| Compound | Space group | System | Method | Remark | Result |
|---|---|---|---|---|---|
| Ta2CrZn | P4/mmm | - | SCAN | - | volume 15 Å³/atom |
| chromium diarsenide | Cmc2₁ | - | RPA@r²SCAN | - | energy relative to the C2/m structure 33.13 meV/atom |
| TiOF2 | P4/mmm | - | LAK | doubtful: it includes the strain energy of another functional's geometry | formation energy -3.5 eV/atom |
| Cr3Si-type trimolybdenum silicide | - | +3% equibiaxial strain in (001), other strain components zero | rMS-RPBEl | doubtful | density of states within about 0.2 eV of the Fermi level 0.519 states/eV per atom |
| LiCaFeO3 | C2 | - | LDA | - | magnetic moment 0.0 μB/atom |
| sodium lanthanum titanate | P4/mmm | +1% (100) biaxial strain | r2SCAN | - | calculated band gap 2.4 eV |
| BiCu₂Ba₂As | P6̄m2 | pressure: 1 GPa | PBEsol | - | volume 26 Å³/atom |
| PtHf₃ | Cmcm | - | HSE06 | - | density of states within about 0.2 eV of the Fermi level 0.721 states/eV per atom |
| Al₂Ga₂AgCu₃Te₈ | C2 | +0.8% (001) biaxial strain | SevenNet-l3i5 (machine-learned potential) | - | energy relative to the unstrained cell 0.932 meV/atom; mean in-plane stress, positive in tension 0.642 GPa |
| InSiP | R3m | - | PBEsol | doubtful | static dielectric constant 14 |
| Cu₃Ru₂ | R3̄m | - | PBEsol | - | formation energy 0.1 eV/atom |
| Cu₂Au₃ | P3̄m1 | ε_[112̄0] = +1.2%, uniaxial | r2SCAN | - | mean transverse strain -0.622 % |